Calculated properties

We ran ωB97M-V//ωB97X-D3(BJ) on gaseous IrClBr2 (name: dibromochloroiridium) and found that its Ir 5d weight in the hole orbital created by vertical ionization is 63 %, its Br 4p weight in the hole orbital created by vertical ionization is 34 % and its RMS radius of the orbital vacated by vertical ionization is 1.7 angstrom.